BaTiTe3 (P63/mmc), -2% biaxial strain in the (0001) plane by r2SCAN meta-GGA => unit cell dimension a 7.534 Å, lattice parameter c 6.452 Å, crystal density 5.947 g/cm³, average nearest-neighbour interatomic distance 2.968 Å, shortest Te–neighbor distance in the first coordination shell 2.768 Å, first-shell Te bond distance (max.) 2.768 Å
CoAgRu2 (P6/mmm, hexagonal) by DFT (PBE) => volume per atom 17 Å3/atom
In2GaP3 (Cm) by DFT (PBE) (remark: doubtful: it includes the strain energy of another functional's geometry) => enthalpy of formation -0.3 eV per atom
BaTaO3 (Pm-3m, cubic) by r2SCAN meta-GGA => volume per atom 14 Å3/atom